Formula	Case	Method	Remark	Outward displacement of the Si atom [Å]
a-SiO2, 1.4 free OH per square nanometre	top Si atom (originally bonded to 4 O) carrying 1 tfac (the surface has 1 H on its O atoms; tfac = trifluoroacetylacetonate), 1.45 nm² cell	r2SCAN+rVV10	one patch of a glass that a learned potential made; the site is in a strained three-membered ring; the surface is metastable, as it has a lower form	-0.22